When the etch step (*Si)(*SiH)SiF2 + F(g) → (*SiH)SiF3 + *Si• (F• breaking the Si-Si back bond; once the site has reacted with 1 HF) on Si(110) with every top Si atom bearing a single H (1.25 nm² cell) is calculated with r2SCAN+rVV10, the Si-F distance of the newly formed bond in the product is 1.58 Å. When the etch step (*N)2SiF2 + HF(g) + MeOH(g) → (*N)SiF3 + *NH + CH3OH(g) (HF breaking the Si-N back bond, with MeOH as the proton's relay; once the site has reacted with 1 HF; the site also has a dative bond to *NH2) on NH2/NH-terminated β-Si3N4(0001) (6.0 NH2/nm², 6.0 NH/nm²) (1.50 nm² cell) is calculated with r2SCAN+rVV10, the product Si-F bond length (new bond) is 1.69 Å and the product N-H bond length (new bond) is 1.01 Å. When the etch step (*O)2SiF2 + HF(g) → (*O)SiF3 + *OH (HF breaking the Si-O back bond) on OH-covered amorphous SiO2 (4.1 nm⁻²) (at a site where one Si atom starts bonded to F at 1.58, F at 1.58, O at 1.59, O at 1.61 Å, 1.45 nm² cell) is calculated with r2SCAN+rVV10 (remark: one patch of a glass that a learned potential made; one site of one small amorphous model; the surface is metastable, as it has a lower form), the Si-F distance of the newly formed bond in the product is 1.58 Å and the O-H distance of the newly formed bond in the product is 0.96 Å.